Simulation summary

Within r2SCAN+rVV10//rev-vdW-DF2, CH$_3$-covered Rh(100) (1.16 nm² cell) (remark: the surface itself rearranges; at best metastable in rev-vdW-DF2; a forced packing, past saturation) is found to have a mean adsorption energy (per adsorbate, negative for favorable adsorption) at a surface density of 13.8 nm⁻² of -1.04 eV.

Within RPBE//rev-vdW-DF2, surface-bound CO on the mixed Si/Ti-terminated (0001) plane of Ti$_5$Si$_3$ (1.44 nm² cell) (remark: not checked against measurements) is found to have a mean adsorption energy (per adsorbate, negative for favorable adsorption) at a surface density of 2.8 nm⁻² of -1.50 eV and a mean adsorption energy (per adsorbate, negative for favorable adsorption) at a surface density of 4.2 nm⁻² of -1.24 eV.

Within rev-vdW-DF2, an adlayer of vtms on Al/Cu-terminated θ-CuAl2(101) (1.41 nm² cell, vtms: vinyltrimethylsilane, SiC5H12) (remark: not checked against measurements; the surface itself rearranges; a forced packing, past saturation) is found to have a mean adsorption energy (per adsorbate, negative for favorable adsorption) at a surface density of 4.3 nm⁻² of 0.02 eV.

Within optB88-vdW//rev-vdW-DF2, an adlayer of NO on Al-terminated NiAl(100) (1.0 nm² cell) (remark: not checked against measurements; the surface itself rearranges; a forced packing, past saturation) is found to have a mean adsorption energy (per adsorbate, negative for favorable adsorption) at a surface density of 14.1 nm⁻² of -2.26 eV.

the NH$_3$ adlayer on the Al-terminated Ni$_2$Al$_3$(10$\bar{1}$1) surface (1.21 nm² cell) was studied in rev-vdW-DF2 (remark: not checked against measurements), where its mean adsorption energy (per adsorbate, negative for favorable adsorption) at a surface density of 0.8 nm⁻² equals -1.12 eV, its mean adsorption energy (per adsorbate, negative for favorable adsorption) at a surface density of 4.1 nm⁻² equals -0.94 eV, its mean adsorption energy (per adsorbate, negative for favorable adsorption) at a surface density of 5.8 nm⁻² equals -0.77 eV and its mean adsorption energy (per adsorbate, negative for favorable adsorption) at a surface density of 8.3 nm⁻² equals -0.58 eV.